When a Si atom (bonded to 4 O at 1.60 to 1.65 Å; 3.5 Å from the defect's centre; 4.3 Å into the amorphous SiO2 from the other interface) at interstitial H (charge +1; 6.7 Å into the amorphous SiO2 from the interface) in a stack of monoclinic HfO2(001) on amorphous SiO2 is calculated with HSE06 ΔSCF (remark: atoms' shifts narrowly missed their lab check; one small model of the interface; the frozen core made Si's shifts 12% too large in test molecules), the core-level Si 2p binding-energy shift (relative to the same atom without the defect) is 0.82 eV.
We ran transition-state theory on r2SCAN+rVV10 on the reaction AsH2C(CH3)3(g) → AsHC(CH3)3* + H* (dissociative adsorption; AsHC(CH3)3 goes to the In atom and H to the P atom) at two bonded surface atoms (bare In and bare P) on adsorbate-free InP(111)A in its (2×2) phase (1.80 nm² surface cell) (remark: this method missed its lab check on barriers) and found that its log10 of the rate constant of crossing the barrier in s⁻¹ (from the adsorbed state, 400 °C) is 6.5, its log10 of the rate constant of crossing the barrier in s⁻¹ (from the adsorbed state, 550 °C) is 7.6 and its log10 of the rate constant of crossing the barrier in s⁻¹ (from the adsorbed state, 700 °C) is 8.4.
When Ir on Sn's site in rutile SnO2 (space group P42/mnm) (net spin 2 μB at charge +1 and 1 μB at charge 0) is calculated with HSE06 + one-dimensional multiphonon theory (remark: other routes probably dominate; such values missed their lab check badly, and real capture can be far faster), the direct multiphonon capture cross-section at 300 K (electron capture at charge +1) is 5.4e-23 cm², the direct multiphonon capture cross-section at 150 K (electron capture at charge +1) is 8.5e-23 cm², the direct multiphonon capture cross-section at 450 K (electron capture at charge +1) is 4.8e-23 cm², the direct multiphonon capture coefficient at 300 K (electron capture at charge +1) is 1.3e-15 cm³/s and the activation energy of the capture cross-section near 300 K (electron capture at charge +1) is -0.01 eV.
When a Ru atom (bonded to 6 C, and to 4 Ir of the surface) of intact adsorbed RuCp2 on uncovered (111) face of iridium (adsorbate coverage of 0.98 per nm²) is calculated with PBEsol ΔSCF on r2SCAN+rVV10 geometries (remark: its lab check passed, but had no case like this; partly dissociated, with a bond stretched by over 18%; its calibration, in a metal, may not carry over; at best metastable, as a reacted form is lower; less sure for a transition metal in a compound), the core-level Ru 3d5/2 binding energy (from the Fermi level, calibrated to one measured line) is 279.88 eV.
When an O atom (bonded to 2 In and 2 Zn; 2.63 Å from the defect) at an O vacancy holding two H (charge 0; as two H on metals; the missing O was bonded to 2 In and 1 Zn; nearest metals Zn at 2.0 Å, In at 2.1 Å, Zn at 2.9 Å, In at 3.1 Å and Zn at 3.4 Å) in amorphous In-Ga-Zn oxide (In:Ga:Zn = 2:1:2) is calculated with r2SCAN meta-GGA (remark: not checked against measurements; a learned potential made the glass; includes a lasting rearrangement of the glass; with the core hole its sign may differ), the initial-state O 1s binding-energy shift (relative to its element's mean in the defect-free film) is -0.31 eV and the initial-state O 1s binding-energy shift (relative to the same atom without the defect) is -0.15 eV.
We ran r2SCAN+rVV10//rev-vdW-DF2 on the reaction CHC* → C2* + H* on Al/Cu-terminated θ-CuAl2(101) (remark: not checked against measurements; the surface itself rearranges) and found that its reaction energy (each species adsorbed separately) is 0.44 eV.
We ran PBEsol ΔSCF on r2SCAN geometries on As on Si's site next to B on Si's site in 4H-SiC (space group P63mc) (4H polytype, charge 0, on the Si site with 4 C at 1.88 to 1.89 Å and the Si site with 4 C at 1.89 to 1.90 Å, atom: C with 1 B at 1.77 Å, 2 Si at 1.90 to 1.91 Å and 1 As at 1.93 Å, 1.8 Å from the defect) (remark: such values missed their lab check) and found that its core-level C 1s binding-energy shift (relative to the same site in the perfect crystal) is 0.55 eV and its core-level C 1s binding-energy shift (relative to the mean over C's sites in the perfect crystal) is 0.57 eV.
We ran RPBE on rescaled PBEsol geometries on the open step along [11-2] on the Ti-ended (111) surface of TiN (space group Fm-3m) (unreconstructed, one layer high, from the vicinal (7 11 9) surface with terraces 13.4 Å wide, lowest-energy edge termination in PBEsol at midway chemical potentials, whose least coordinated atom is Ti with 3 neighbours, with 1 more N atom per period than the crystal and its terraces would have) (remark: the same calculation in r2SCAN+rVV10 missed its lab check; the unreconstructed terrace may be unstable against steps) and found that its step formation energy per period (chemical potentials midway between the pure elements' limits) is -1012 meV, its step formation energy per length (chemical potentials midway between the pure elements' limits) is -193.0 meV/Å, its step formation energy per period (Ti-rich, at pure Ti's chemical potential) is 522 meV and its step formation energy per period (N-rich, at pure N's chemical potential) is -2546 meV.